| compound | symmetry | system | theory | remark | ¹⁷O A$_{iso}$ [MHz] | axial component of the ¹⁷O hyperfine tensor, (A∥ − A$_{iso}$)/2 [MHz] | oxygen-17 quadrupole coupling constant (QCC) [MHz] | Voronoi spin population of the atom [electrons] |
|---|---|---|---|---|---|---|---|---|
| monoclinic ZrO2 | P21/c | S on O's site, charge +1, spin 1/2, on the O site with 3 Zr at a mean 2.09 Å, about C1 symmetry, nucleus: O with 3 Zr at 2.07 to 2.17 Å, 3.03 Å from the atom with the most spin | DD-PBE0 on HSE06 geometries | this charge is never the stable one | -5.85 | -3.96 | 1.61 | 0.027 |
| theta-Al$_{2}$O$_{3}$ | - | N$_{\mathrm{O}}$–N$_{\mathrm{O}}$ center, charge +1, spin 1/2, on the O site with 3 Al at a mean 1.79 Å and the O site with 3 Al at a mean 1.79 Å, about C2h symmetry, nucleus: O with 3 Al at 1.73 to 1.91 Å, 3.22 Å from the atom with the most spin, mean of 4 alike | DD-PBE0 on HSE06 geometries | this charge is never the stable one | -0.27 | -0.56 | 3.25 | 0.002 |